Simulation summary

hybrid DFT (HSE06) gives HfZn2Sb in I-4m2, #119 an electronic density of states near the Fermi level (within about 0.2 eV) of 0.270 states/eV per atom and a Fermi-surface average of v_F of 6.874 10⁵ m/s.
Experimentally, unstrained Fe3Al (Fm-3m) has an ordered moment of 1.46 μB (for Fe, Fe II site, average). TASK predicts that Fe3Al in Fm-3m (+2% biaxial strain in the (001) plane) has an electronic density of states near the Fermi level (within about 0.2 eV) of 0.580 states/eV per atom, a Fermi-surface average of v_F of 4.347 10⁵ m/s, a spin polarization near E_F of -50.36 % and a max. atomic spin moment m_s of 2.707 μB.
hybrid DFT (HSE06) gives Ti3WNi2 in P4/mmm an electronic density of states near the Fermi level (within about 0.2 eV) of 0.771 states/eV per atom.
DFT-PBEsol gives Ni2In3 in P-3m1 an electronic density of states near the Fermi level (within about 0.2 eV) of 0.333 states/eV per atom.
hybrid DFT (HSE06) predicts that rhombohedral Bi in R-3m, #166 ((11-20)-plane biaxial strain: +1.6%, cell clamped out of plane) has an electronic density of states near the Fermi level (within about 0.2 eV) of 0.049 states/eV per atom, a strain energy of 4.130 meV/atom and a half-trace of the in-plane stress tensor (compression negative) of 1.085 GPa.
DFT (LDA) gives Sc2PSe in P4/mmm an electronic density of states near the Fermi level (within about 0.2 eV) of 0.362 states/eV per atom, a Fermi-surface average of v_F of 6.681 10⁵ m/s, a Hill shear modulus of 68.28 GPa, an E_Hill of 168.8 GPa, an elastic constant C11 of 191.0 GPa and an elastic constant C12 of 98.05 GPa.
DFT-PBEsol gives FeSi2 in Fm-3m, #225 (+0.5% isotropic strain within the (111) plane) an electronic density of states near the Fermi level (within about 0.2 eV) of 0.875 states/eV per atom, a Fermi-surface average of v_F of 4.051 10⁵ m/s, a strain energy of 0.378 meV/atom and a half-trace of the in-plane stress tensor (compression negative) of 1.006 GPa.
r2SCAN+SOC predicts that Ta5Au in Cmmm, #65 has an electronic density of states near the Fermi level (within about 0.2 eV) of 0.839 states/eV per atom.